Task: estimate the HSE06 result for Ru on As's site in monoclinic As2Se3 [P21/c] (on the 4e site with 3 Se neighbours at a mean 2.42 Å) (remark: this charge state isn't settled).
Answer: nearest-neighbor Ru-Se distance (charge state +1) 2.31 Å, off-center distance of the Ru dopant, charge state +1 0.33 Å, nearest-neighbor Ru-Se distance (charge state 0) 2.33 Å, off-center distance of the Ru dopant, charge state 0 0.32 Å, nearest-neighbor Ru-Se distance (charge state -1) 2.39 Å and off-center distance of the Ru dopant, charge state -1 0.47 Å

Task: estimate the r2SCAN result for a Ru_Zn center in zinc(II) selenide.
Answer: nearest-neighbor Ru-Se distance (charge state +2) 2.39 Å, off-center distance of the Ru dopant, charge state +2 0.06 Å, nearest-neighbor Ru-Se distance (charge state +1) 2.42 Å, off-center distance of the Ru dopant, charge state +1 0.08 Å, nearest-neighbor Ru-Se distance (charge state -1) 2.52 Å and off-center distance of the Ru dopant, charge state -1 0.00 Å